Calculated properties

[HSE] Na12Mg2W3O17 (space group P-1): calculated band gap = 4.31 eV
[r²SCAN] GeHf2O6 (space group P-1): calculated band gap = 5.14 eV
[HSE06 with spin-orbit coupling] BH3HgTe (space group Pnma): calculated band gap = 3.18 eV
[HSE] CO2 (space group Pa-3): calculated band gap = 8.63 eV